Simulation summary

HSE06+D3 run on HfS3 in P21/m finished: magnetic moment = 0.00 μ_B/atom
r²SCAN+rVV10 run on BiScS2 in C2/c finished: magnetic moment = 0.00 μ_B/atom
r2SCAN run on Al2In4AgLi5Te12 in I-4 finished: magnetic moment = 0.00 μ_B/atom
r2SCAN run on NaPbLaSnP4S12 in P1 finished: magnetic moment = 0.00 μ_B/atom
r2SCAN run on InRh2P in Pmmn finished: magnetic moment = 0.00 μ_B/atom
r2SCAN run on CuAgP2S2 in P3_1 finished: magnetic moment = 0.00 μ_B/atom
r2SCAN run on CdZr in P4/mmm (remark: the magnetic order is undecided) finished: magnetic moment = 0.00 μ_B/atom
r2SCAN run on Ti4NbN4 in Cm finished: magnetic moment = 0.00 μ_B/atom
r2SCAN run on Al2Y4O in I4/mmm finished: magnetic moment = 0.00 μ_B/atom
r²SCAN+U run on Mn2CoKO6 in P-31m (remark: the magnetic order is undecided) finished: magnetic moment = 0.60 μ_B/atom
r2SCAN run on BeHfBC in P-3m1 finished: magnetic moment = 0.00 μ_B/atom
r2SCAN run on rhombohedral CeBaO3 finished: magnetic moment = 0.00 μ_B/atom